DFT results

formula	symmetry	case	theory	calculated energy gap [eV]
Si2GeO6	C222, #21	at a pressure of 10 GPa	r2SCAN	5.57